Simulation summary

Calculations on ZnCoBa<sub>2</sub>O<sub>2</sub>S<sub>2</sub> [P3m1] (+3.6% biaxial strain in (0001), no Poisson relaxation) with MACE-MPA-0 (machine-learned potential) yield an energy relative to the unstrained structure of 20.33 meV per atom and a mean in-plane stress σ<sub>∥</sub> (positive = tensile) of 3.782 GPa.